DFT (PBEsol) gives the (110) surface plane of Hf₅TaFe₄ (space group P4/mmm) (4.4 Å thick film) a work function of 4.07 eV.
DFT (r2SCAN) predicts that the (110) surface plane of TiTa₂ (space group I4/mmm) (11.6 Å thick film) has a work function of 4.73 eV.